Formula; System; Functional; d(O–C) at the defect [Å]
4H-SiC; nearest-neighbor Ga_Si–O_i pair, 4H polytype, charge 0, Cs symmetry; PBEsol at r2SCAN's lattice; 1.360